ZrF4 in C2/c by DFT (r2SCAN) => highest polar longitudinal frequency 690 cm-1